PdAu2Zn [P4mm] by r²SCAN => 300 K lattice-scattering resistivity in the basal plane 5.992 μΩ-cm, phonon resistivity ρph parallel to c at T = 300 K 5.564 μΩ-cm, total EPC strength λ 0.272, electron MFP at 300 K 19.06 nm